formula	space group	case	functional	remark	result
cubic Pb2Lu2O7	Fd-3m	-	DD-RSH-CAM	-	calculated smallest direct gap 3.062 eV
ScY2Ga2N5	R3m	-	DFT-HSE06	-	calculated smallest direct gap 2.466 eV
rhombohedral HfSc2BaO6	R3	-	DFT-r2SCAN	-	density 6.238 g/cm³; mean distance to the nearest neighbour 2.117 Å; lattice constant a 5.593 Å; lattice constant c 14.79 Å; mean distance from Sc to its 6 nearest neighbours 2.141 Å
monoclinic NiCo2Ge3	C2/m	-	BEEF-vdW	-	density of states within about 0.2 eV of the Fermi level 0.648 states/eV per atom
orthorhombic Mo2WTiSi8	Pmmm	-	DFT-PBEsol	-	lowest optical phonon at the zone centre (negative if imaginary) 161.8 cm⁻¹; electron-phonon coupling constant λ 0.185; electrons' mean free path at 300 K 13.40 nm
Ti6InGa	P-6m2	on the lattice of Ti6InBi	DFT-r2SCAN	-	mean distance to the nearest neighbour 2.929 Å; mean distance from the Ga site to its 12 nearest neighbours 2.945 Å
rhombohedral Sb2Se2Te	R-3m	-	DFT (LDA)	without LO-TO splitting	highest zone-center phonon frequency 191 cm-1
monoclinic Sr2N2Cl	C2/c	-	PET-OMAD-S (machine-learned potential)	-	bulk modulus 46 GPa